Computed values

Q: What does scalar-relativistic r2SCAN give for a neutral Ne atom interacting with a neutral Bi atom in vacuum (lowest-energy state found, with respect to the isolated atoms) (remark: not checked against measurements; lacks spin-orbit coupling, which matters here)?
A: The interaction energy (0.9 Å apart) is 173.7 eV, the interaction energy (1 Å apart) is 111.9 eV, the interaction energy (1.1 Å apart) is 71.57 eV, the interaction energy (1.2 Å apart) is 46.06 eV, the interaction energy (1.3 Å apart) is 29.99 eV and the interaction energy (1.4 Å apart) is 19.84 eV.

Q: What does scalar-relativistic r2SCAN give for a neutral Zr atom interacting with a neutral Pd atom in vacuum (lowest-energy state found, with respect to the isolated atoms) (remark: not checked against measurements)?
A: The interaction energy (0.7 Å apart) is 903.6 eV, the interaction energy (0.8 Å apart) is 535.4 eV and the interaction energy (0.9 Å apart) is 315.9 eV.

Q: What does scalar-relativistic r2SCAN give for an isolated pair of neutral B and Mn atoms (lowest electronic state found, relative to the separate atoms) (remark: not checked against measurements)?
A: The interaction energy (0.8 Å apart) is 50.86 eV, the interaction energy (0.9 Å apart) is 29.17 eV, the interaction energy (1 Å apart) is 16.29 eV, the interaction energy (1.1 Å apart) is 8.813 eV, the interaction energy (1.2 Å apart) is 4.355 eV and the interaction energy (1.3 Å apart) is 1.657 eV.

Q: What does scalar-relativistic ωB97M-V give for a neutral Mg atom interacting with a neutral Cu atom in vacuum (lowest-energy state found, with respect to the isolated atoms) (remark: not checked against measurements)?
A: The interaction energy (1.6 Å apart) is 3.985 eV, the interaction energy (1.8 Å apart) is 1.338 eV, the interaction energy (2 Å apart) is 0.048 eV and the interaction energy (2.2 Å apart) is -0.526 eV.

Task: estimate the scalar-relativistic CCSD(T) result for a neutral Al atom interacting with a neutral Os atom in vacuum (lowest-energy state found, with respect to the isolated atoms) (remark: not checked against measurements; lacks spin-orbit coupling, which matters here).
Answer: interaction energy (0.9 Å apart) 180.0 eV, interaction energy (1 Å apart) 113.3 eV, interaction energy (1.1 Å apart) 71.57 eV, interaction energy (1.2 Å apart) 45.76 eV, interaction energy (1.3 Å apart) 29.68 eV and interaction energy (1.4 Å apart) 18.79 eV

Q: What does scalar-relativistic ωB97M-V give for a neutral Ni atom interacting with a neutral Ru atom in vacuum (lowest-energy state found, with respect to the isolated atoms) (remark: not checked against measurements)?
A: The interaction energy (0.7 Å apart) is 550.8 eV, the interaction energy (0.8 Å apart) is 312.4 eV, the interaction energy (0.9 Å apart) is 184.3 eV, the interaction energy (1 Å apart) is 110.9 eV, the interaction energy (1.1 Å apart) is 66.91 eV and the interaction energy (1.2 Å apart) is 40.08 eV.

Q: What does scalar-relativistic r2SCAN give for an isolated pair of neutral Na and Sb atoms (lowest electronic state found, relative to the separate atoms) (remark: not checked against measurements)?
A: The interaction energy (1.8 Å apart) is 4.948 eV, the interaction energy (2 Å apart) is 2.194 eV, the interaction energy (2.2 Å apart) is 0.489 eV, the interaction energy (2.4 Å apart) is -0.538 eV and the interaction energy (2.6 Å apart) is -1.050 eV.

Task: estimate the scalar-relativistic r2SCAN result for a neutral H atom interacting with a neutral As atom in vacuum (lowest-energy state found, with respect to the isolated atoms) (remark: not checked against measurements).
Answer: interaction energy (0.6 Å apart) 45.67 eV, interaction energy (0.7 Å apart) 26.75 eV, interaction energy (0.8 Å apart) 15.00 eV, interaction energy (0.9 Å apart) 7.638 eV, interaction energy (1 Å apart) 3.062 eV and interaction energy (1.1 Å apart) 0.259 eV

Task: estimate the scalar-relativistic CCSD(T) result for a neutral Li atom interacting with a neutral Cd atom in vacuum (lowest-energy state found, with respect to the isolated atoms) (remark: not checked against measurements).
Answer: interaction energy (0.35 Å apart) 848.8 eV, interaction energy (0.4 Å apart) 597.4 eV, interaction energy (0.45 Å apart) 432.7 eV, interaction energy (0.5 Å apart) 322.2 eV, interaction energy (0.6 Å apart) 191.6 eV and interaction energy (0.7 Å apart) 120.3 eV

Q: What does scalar-relativistic Hartree-Fock give for an isolated pair of neutral Ga and W atoms (lowest electronic state found, relative to the separate atoms) (remark: not checked against measurements; lacks spin-orbit coupling, which matters here)?
A: The interaction energy (1 Å apart) is 174.9 eV, the interaction energy (1.1 Å apart) is 112.2 eV, the interaction energy (1.2 Å apart) is 73.05 eV, the interaction energy (1.3 Å apart) is 48.35 eV, the interaction energy (1.4 Å apart) is 32.56 eV and the interaction energy (1.5 Å apart) is 22.30 eV.

Q: What does scalar-relativistic r2SCAN give for an isolated pair of neutral Sc and Re atoms (lowest electronic state found, relative to the separate atoms) (remark: not checked against measurements; lacks spin-orbit coupling, which matters here)?
A: The interaction energy (1.6 Å apart) is 2.760 eV, the interaction energy (1.8 Å apart) is -1.149 eV and the interaction energy (2 Å apart) is -2.507 eV.

Q: What does scalar-relativistic CCSD(T) give for a neutral Ag atom interacting with a neutral I atom in vacuum (lowest-energy state found, with respect to the isolated atoms) (remark: not checked against measurements)?
A: The interaction energy (1.6 Å apart) is 18.01 eV, the interaction energy (1.8 Å apart) is 5.878 eV, the interaction energy (2 Å apart) is 0.538 eV, the interaction energy (2.2 Å apart) is -1.701 eV and the interaction energy (2.4 Å apart) is -2.485 eV.

Q: What does scalar-relativistic PBE0 give for an isolated pair of neutral F and Sc atoms (lowest electronic state found, relative to the separate atoms) (remark: not checked against measurements)?
A: The interaction energy (0.9 Å apart) is 47.33 eV, the interaction energy (1 Å apart) is 27.99 eV, the interaction energy (1.1 Å apart) is 15.44 eV, the interaction energy (1.2 Å apart) is 6.994 eV, the interaction energy (1.3 Å apart) is 1.378 eV and the interaction energy (1.4 Å apart) is -2.189 eV.

Task: estimate the scalar-relativistic Hartree-Fock result for a neutral N atom interacting with a neutral Pt atom in vacuum (lowest-energy state found, with respect to the isolated atoms) (remark: not checked against measurements; lacks spin-orbit coupling, which matters here).
Answer: interaction energy (1.4 Å apart) 4.349 eV and interaction energy (1.5 Å apart) 2.226 eV

Q: What does scalar-relativistic LDA give for a neutral V atom interacting with a neutral Cd atom in vacuum (lowest-energy state found, with respect to the isolated atoms) (remark: not checked against measurements)?
A: The interaction energy (0.25 Å apart) is 11225.1 eV, the interaction energy (0.3 Å apart) is 7266.7 eV, the interaction energy (0.35 Å apart) is 4885.6 eV, the interaction energy (0.4 Å apart) is 3412.8 eV, the interaction energy (0.45 Å apart) is 2457.8 eV and the interaction energy (0.5 Å apart) is 1820.4 eV.

Task: estimate the scalar-relativistic MP2 result for a neutral Si atom interacting with a neutral Os atom in vacuum (lowest-energy state found, with respect to the isolated atoms) (remark: not checked against measurements; lacks spin-orbit coupling, which matters here).
Answer: interaction energy (0.9 Å apart) 186.7 eV, interaction energy (1 Å apart) 115.3 eV, interaction energy (1.1 Å apart) 71.18 eV, interaction energy (1.2 Å apart) 43.55 eV, interaction energy (1.3 Å apart) 26.91 eV and interaction energy (1.4 Å apart) 15.34 eV